[PET-MAD-S 1.6 (machine-learned potential)] ordered In0.5Ga0.5BN2 (Amm2, No. 38): volume = 9.2 Å³/atom
[DFT-LDA] ordered Mg0.5Cd0.5Te (P-4m2, No. 115) (remark: doubtful: it includes the strain energy of another functional's geometry): energy of mixing from CdTe and MgTe in the F-43m structure = 2.867 meV/atom
[PET-OMat-S (machine-learned potential)] Cu4SnPbTe6 (Cm, No. 8): transverse speed of sound in a polycrystal = 1.495 km/s, elastic Debye temperature = 161.4 K
[r²SCAN] Mn3PtN (P-4m2, No. 115): bulk modulus = 136 GPa
[PET-OMAD-S (machine-learned potential)] Au4In7Sn (P-43m, No. 215): bulk modulus = 68 GPa
[r²SCAN] Cd3In2GaP3Se3 (Cm), at 1 GPa: lowest optical phonon at the zone centre (negative if imaginary) = 43.77 cm⁻¹
[HISS] L12 TiPd3 (Pm-3m), +1.5% biaxial strain in the (111) plane: mean Fermi velocity = 3.251 10⁵ m/s, energy relative to the unstrained cell = 7.825 meV/atom, mean in-plane stress, positive in tension = 5.455 GPa
[GGA-PBEsol] Al2B3N4P (Imm2): transverse speed of sound in a polycrystal = 7.281 km/s, elastic Debye temperature = 1162 K
[r²SCAN] Zr2TaSn (Cmcm, No. 63): formation energy = -0.28 eV/atom
[r²SCAN] zirconium germanate (I41/a, No. 88), -0.75% isotropic strain within the (001) plane: lowest optical phonon at the zone centre (negative if imaginary) = 168.5 cm⁻¹
[r²SCAN+SOC] HfTi2Au (P4/mmm, No. 123): density of states within about 0.2 eV of the Fermi level = 0.904 states/eV per atom, mean Fermi velocity = 2.201 10⁵ m/s
[r²SCAN+D3(BJ)] AuAsSe (Cm, No. 8) (remark: without LO-TO splitting): highest zone-center phonon = 213 cm-1
[r²SCAN-L] LuZn3InO6 (R3m, No. 160) (remark: doubtful: it includes the strain energy of another functional's geometry): formation energy = -1.99 eV/atom
[GGA-PBEsol] Zr4NiPd (P4/mmm): volume = 18.7 Å³/atom
[GGA-PBEsol] manganese gallate (I-4, No. 82) (remark: doubtful: the gap is so narrow that the bands may be inverted): hole mass (harmonic mean over directions) = 4.202 m_e
[AM05] Al3P2Sb (Cm, No. 8), lattice fixed to that of Ga3P2Sb: calculated smallest direct gap = 0.807 eV
[GGA-PBEsol] TaNb2Mn (Immm, No. 71), lattice fixed to that of HfNb2Mn (remark: without LO-TO splitting): highest zone-center phonon = 260 cm-1
[HISS] Pt2AuZn3 (P4/mmm), at 3 GPa: calculated band gap = 0.00 eV
[MS0] YScIn2N4 (I-4m2, No. 119), +1.5% isotropic strain within the (001) plane: volume = 13.2 Å³/atom
[r²SCAN] Sn4PbGeSi2 (Cm), +1.5% biaxial strain in the (001) plane: calculated band gap = 0.00 eV
[r²SCAN+D3(BJ)] As4Te3SeCl4 (P1, No. 1): formation energy = -0.38 eV/atom
[r²SCAN+SOC] Sr4Ir2Pt2CN3 (Fmmm) (remark: doubtful: the cell and its end members may not have kept one structure): energy of mixing from Sr2IrPtN2 and Sr2IrPtC2 in the Pmmm structure = -46.76 meV/atom
[OFR2] RhIn2 (Fm-3m, No. 225): volume = 20.8 Å³/atom
[GGA-PBEsol] RbSr2O6I (R-3, No. 148): volume = 16.4 Å³/atom